When SnGe2SiO8 (space group #65) is calculated with DFT (r2SCAN), the a is 6.218 Å, the unit-cell parameter b is 6.336 Å, the unit cell dimension c is 5.847 Å, the density ρ is 6.056 g/cm³ and the nearest-neighbor distance averaged over all atoms is 1.857 Å. When Ag9Al5Ga (space group #146) is calculated with DFT (r2SCAN) (remark: doubtful), the DOS near E_F (about ±0.4 eV) is 0.252 states/eV per atom. We ran DFT (PBEsol) on Ta2B (space group #140) (+3% uniaxial strain along [100], other dimensions held) and found that its DOS near E_F (about ±0.2 eV) is 0.486 states/eV per atom, its strain energy E_s is 18.48 meV per atom and its σ (uniaxial, tension positive) is 14.23 GPa. When Ca4SbSe2Cl (space group #139) is calculated with SCAN+rVV10, the mean atomic volume is 27.4 Å^3/atom. When NbIrCo2 (space group #38) (-1% uniaxial strain along [010]) is calculated with DFT (r2SCAN), the a is 4.235 Å, the unit-cell parameter b is 5.292 Å, the unit cell dimension c is 9.197 Å, the density ρ is 12.99 g/cm³, the nearest-neighbor distance averaged over all atoms is 2.550 Å and the smallest first-neighbour distance of cobalt is 2.510 Å. When V4NO (space group #109) is calculated with hybrid DFT (HSE06), the calculated band gap is 0.00 eV. When CSi5 (space group #155) (+1% biaxial strain in the (0001) plane, other dimensions held) is calculated with PBEsol0, the calculated lowest direct bandgap is 2.348 eV. When CaCu2O3 (space group #59) (-1.5% uniaxial strain along [100]) is calculated with LAK, the DOS near E_F (about ±0.4 eV) is 0.279 states/eV per atom.